Computed values

Compound  System  Functional  Remark  Binding energy (positive if bound) relative to 2 separate atoms of interstitial F 5.2 Å into the amorphous Al2O3 (Fermi level at the VBM of bixbyite In2O3) [eV]
complex of one oxygen vacancy and 2 additional fluorine atoms near the boundary between an amorphous Al₂O₃ film and bixbyite-phase In₂O₃(001)  distance from interface 1 into the amorphous Al₂O₃: 5.2 Å  HSE06  one site in one model; a nearby site is lower; a lower state of another sort isn't counted; a lower structure may be missing; not checked against measurements  3.41